Calculated properties

Q: What does r2SCAN+rVV10 give for MnWO4 (Cmcm) (remark: not the ground state)?
A: The calculated largest gap near EF is 1.953 eV and the calculated HOMO-LUMO energy gap ΔEHL is 1.953 eV.

Q: What does SOGGA11-X give for Mg3Se2Te (Cc)?
A: The calculated largest gap near EF is 5.081 eV and the calculated HOMO-LUMO energy gap ΔEHL is 5.081 eV.

Task: estimate the HSE06 result for the neutral H vacancy (site 3 of 3) in MnC6N6H8O2 (C2/m, No. 12) (46-atom cell).
Answer: calculated largest gap near EF 3.599 eV, calculated HOMO-LUMO energy gap ΔEHL 3.599 eV, total magnetization of the cell 11 μB and maximum site-projected spin moment 4.586 μB

Q: What does HSE06 give for RuLuNaH6 (F-43m, No. 216)?
A: The calculated largest gap near EF is 4.063 eV and the calculated HOMO-LUMO energy gap ΔEHL is 4.063 eV.

Task: estimate the HSE06 result for Li2KAs (R-3m, No. 166).
Answer: calculated largest gap near EF 1.056 eV and calculated HOMO-LUMO energy gap ΔEHL 1.056 eV

Q: What does r2SCAN0 give for Pb incorporated on the Sn sublattice in SnNa2Br4 (Cmmm, No. 65) (1 in 4)?
A: The calculated largest gap near EF is 4.280 eV and the calculated HOMO-LUMO energy gap ΔEHL is 4.280 eV.

In the lab, undoped CdGeP2 (I-42d) shows a band gap of 1.8 eV (0 K).
Q: What does HSE06 give for Se incorporated on the Cd sublattice in chalcopyrite CdGeP2 (1 in 10)?
A: The calculated largest gap near EF is 1.587 eV and the calculated HOMO-LUMO energy gap ΔEHL is 1.587 eV.

Task: estimate the PBEsol result for As incorporated on the P sublattice (6-fold site) in Al2Ca3P4 (C2/c, No. 15) (1 in 16).
Answer: calculated largest gap near EF 1.085 eV and calculated HOMO-LUMO energy gap ΔEHL 1.085 eV

Task: estimate the HSE06 result for the neutral Na vacancy in Bi2LaLi2Na (C2/m, No. 12) (24-atom cell).
Answer: calculated largest gap near EF 0.559 eV and calculated HOMO-LUMO energy gap ΔEHL 0.000 eV

Task: estimate the DD-r2SCANH result for a neutral Mo interstitial in MoFr2OCl5 (I4mm, No. 107) (36-atom cell) (remark: doubtful).
Answer: calculated largest gap near EF 1.679 eV and calculated HOMO-LUMO energy gap ΔEHL 1.679 eV

Q: What does DSH give for BaH4O2Br2 (C2/c, No. 15)?
A: The calculated largest gap near EF is 7.331 eV and the calculated HOMO-LUMO energy gap ΔEHL is 7.331 eV.

Task: estimate the HSE06 result for HgTl2SnI4 (C2/m).
Answer: calculated largest gap near EF 2.335 eV and calculated HOMO-LUMO energy gap ΔEHL 2.335 eV